As dangling bond with mixed Al/Ga/In back bonds (one of each) near the As-terminated In0.5Ga0.5As(001)/Al2O3 interface, 1.1 Å into the In0.5Ga0.5As from interface 1, the upper As-terminated (001) face of In0.5Ga0.5As against Al2O3, total charge 0, reaction: among the atoms of As-H + HF, a step that breaks As-H, Al-O and F-H and forms As-As, O-Al, O-Al, Al-O, Al-O and H-H | r2SCAN + harmonic transition-state theory (remark: one path at one site in one model; a more direct path may be much lower; an end point may not be fully relaxed; may include a change elsewhere in the stack; only H's modes are counted, with one too many at the saddle; no tunnelling; not checked against measurements) | factor by which the reverse reaction is faster with hydrogen than with deuterium at 125 °C 2.0 | factor by which the reverse reaction is faster with hydrogen than with deuterium at 400 °C 1.6
SiO2 on strained Si0.5Ge0.5(001), lattice-matched in-plane to Si, Si dangling bond (backed by two Si and one Ge, a centre of the Pb family) near the interface, 0.9 Å into the Si0.5Ge0.5 from interface 1, total charge 0, reaction: Si-H + HF → Si-F + H2 | r2SCAN + harmonic transition-state theory (remark: one path at one site in one model; the products have a lower arrangement; only H's modes are counted; no tunnelling; not checked against measurements) | factor by which the reverse reaction is faster with hydrogen than with deuterium at 125 °C 2.0 | factor by which the reverse reaction is faster with hydrogen than with deuterium at 400 °C 2.0